crystal  symmetry  method  result
Bi2InAu9  P-1  r²SCAN  energy of formation 0.00 eV/atom
Y3P2Se  P-3m1  r²SCAN  nearest neighbours (Y–P) 2.76 Å; nearest neighbours (Y–Se) 2.97 Å
AlAg5Mg6  Immm  r²SCAN  permittivity at 633 nm (ε1) -26; permittivity at 633 nm (ε2) 23
C6H18Cl2MnN18O4  P3  r2SCAN+rVV10  elastic constant (C15) 0.2 GPa
AuRh2Zr2  P4/mbm  r²SCAN  volume 17.9 Å³/atom
Ni2Ag5F12  C2/m  r2SCAN+U  other spins edge below the valence band top 0.01 eV; other spins edge above the conduction band bottom 0.04 eV
In2Pb3Cl8  C2/m  r2SCAN+rVV10  electrons per atom (filled shells, Pb 6s) 2.0; band centre from the valence band top (filled shells, Pb 6s) -6.92 eV; electrons per atom (filled shells, Pb 6p) 1.2; electrons per atom (filled shells, In 5s) 1.9; band centre from the valence band top (filled shells, In 5s) -2.22 eV; electrons per atom (filled shells, In 5p) 0.8
IrRuCoW  Pmmm  r²SCAN  sizes of spin moments (with spin-orbit coupling, Co) 1.04 μB